DFT results

| formula | space group | functional | mean hole effective mass m$_{h}$* [mₑ] |
|---|---|---|---|
| Ca$_{2}$SnO$_{4}$ | Pbam | r²SCAN+rVV10, averaged at 300 K | 2.89 |